## cubic SrTiO₃, neutral Ti on the Sr site, 35-atom cell, chemical potentials of the pure elements
DFT (LDA) results
remark: doubtful: it includes the strain energy of another functional's geometry
formation energy E_f: 5.7 eV

## zinc-blende GeC [F4̄3m], neutral C monovacancy, 32-atom supercell, C-rich conditions
DFT-r2SCAN results
remark: doubtful
formation energy E_f: 3.3 eV

## WMoGeSi3 [P4mm], neutral Si vacancy (next to 1 Ge, 1 Mo, 4 Si and 4 W), 24-atom cell, from the pure elements
MACE-MPA-0 (machine-learned potential) results
formation energy E_f: 2.4 eV

## monoclinic ordered ZnSe₀.₄Te₀.₆ [Cm], neutral Te on the Se site (site 1 of 2), 30-atom cell, chemical potentials of the pure elements
DFT-PBEsol results
formation energy E_f: 0.4 eV